Compound; Functional; Maximum F–Si bond distance in the adsorbate [angstrom]; Length of the Si–H bond in the adsorbed state [angstrom]
SiHF3 adspecies on the Si-terminated (011) surface of PtSi (cell axes b < a < c); rev-vdW-DF2; 1.59; 1.47